PBEsol on HSE06 geometries predicts that the fluorine interstitial paired with the fluorine interstitial in monoclinic IGZO (P2/m, no. 10) (Ga and Zn ordered in rows, charge -1, spin 1/2, about Cs symmetry, nucleus: In with 6 O at 2.15 to 2.24 Å, 4.58 Å from the atom with the most spin, mean of 2 alike) (remark: this charge is never the stable one; the isotropic part lacks core polarization) has an isotropic part of the ¹¹⁵In hyperfine interaction of -13.3 MHz and a ¹¹⁵In dipolar hyperfine coupling T (A∥ = A_iso + 2T) of 2.38 MHz.
PBEsol on HSE06 geometries predicts that magnesium at the indium position in cubic indium(III) oxide (charge +1, spin 1, on the In site with 6 O at a mean 2.19 Å, about C1 symmetry, nucleus: In with 5 O at 2.08 to 2.20 Å, 2.53 Å from the atom with the most spin) (remark: a lower, rearranged state exists; the isotropic part lacks core polarization) has an isotropic part of the ¹¹⁵In hyperfine interaction of -78.7 MHz and a ¹¹⁵In dipolar hyperfine coupling T (A∥ = A_iso + 2T) of 1.03 MHz.